Simulation summary

Formula; System; Functional; Remark; Result
interfacial Sc occupying Al or Ga lattice sites in the Al₀.₂₅Ga₀.₇₅As/GaAs(001) heterostructure; 1.56×10¹⁴ cm⁻²; r²SCAN; -; "E(Ga site, bulk GaAs) − E(main interface site) 0.06 eV; relative energy ΔE (substituting for Ga in GaAs atomic layer 7, main interface site = 0) 0.06 eV; relative energy (substituting for Ga in atomic layer 3 of GaAs, vs. main interface site) 0.06 eV; relative energy when substituting for Ga in the first GaAs atomic layer (main interface site = 0) 0.03 eV; energy for Al-site substitution in the second Al₀.₂₅Ga₀.₇₅As atomic layer with respect to the main interfacial site 0.07 eV; energy for Ga-site substitution in the second Al₀.₂₅Ga₀.₇₅As atomic layer with respect to the main interfacial site 0.00 eV"
monolayer MoSSe (Se side down) on TiN(110); -; r²SCAN+rVV10; -; "energy per unit area to separate the interface into unrelaxed slabs 1.138 J/m^2; interlayer distance 2.626 Å; contact work function 3.063 eV; vacuum level with the sheet relative to that without it 1.783 eV"
amorphous Si0.6Be0.4O1.6 on GaN; -; r²SCAN; a learned potential made the glass; "ρ (insulator) 2.232 g/cm³; gate dielectric optical permittivity ε_opt 2.231"
tetragonal SnO₂(110) on a cubic BaSe(100) substrate; -; r²SCAN+rVV10 with HSE06 band edges; -; "barrier height for holes going from SnO₂ to BaSe -2.82 eV; barrier height for electrons going from BaSe to SnO₂ -2.63 eV"